Calculated properties

HSE06 on r2SCAN geometries gives an O atom (bonded to 1 In, 1 Ga and 2 Zn; 3.74 Å from the defect) at interstitial H (charge +1; as a hydroxyl; nearest metals Zn at 2.5 Å, In at 2.6 Å, Ga at 2.9 Å, Zn at 2.9 Å and Zn at 3.1 Å) in amorphous InGaZnO4 (cooled at 3 K/ps) (remark: such values missed their lab check; a learned potential made the glass; includes a lasting rearrangement of the glass) a ¹⁷O C_Q of -1.81 MHz.

GGA-PBEsol predicts that monoclinic ZrO2, space group P21/c, with Gd on 12.5% and Nb on 12.5% of cation sites (stress-free, one quasi-random Zr24Gd4Nb4O64 cell) (remark: not checked against measurements) has an energy difference from the polar Pca2_1 phase, E − E(Pca2_1) of -29.5 meV per formula unit.